DFT results

Crystal; Space group; Case; Theory; Remark; Result
BrCl11Cs4Rh2Tl2; P4mm, #99; far pair; CHGNet 0.3.0 (machine-learned potential); -; interaction energy of the pair (negative for attraction) 0.028 eV
Gd2AgZn; P4/mmm; (110) surface, 7.6 Å film; PBEsol+U+SOC; -; net magnetic moment 3.8 μB per atom
IrO2; P4_2/mnm, #136; (101) surface plane, 12.9 Å film; r2SCAN+D3(BJ); -; density of states within about 0.2 eV of the Fermi level 0.507 states/eV per atom
LuO6ScY2; P-6m2, #187; -; HSE06 hybrid DFT; -; volume 14 Å³ per atom
BaMnO8S2; P321, #150; -; r2SCAN+rVV10; -; "calculated widest gap near the Fermi level 4.209 eV; calculated gap between filled and empty levels 4.209 eV"
In4Nb2VPO16; Imm2; -; r2SCAN meta-GGA; -; volume 14 Å³ per atom
FO3SeY; P2_1/c, #14; hydrogen at the oxygen position (HO) (3-fold site), 1 in 12; TASK; doubtful; calculated widest gap near the Fermi level 1.956 eV
ZrTiPd; P4/nmm; (001) surface, 10.5 Å film; BEEF-vdW; -; density of states within about 0.2 eV of the Fermi level 1.912 states/eV per atom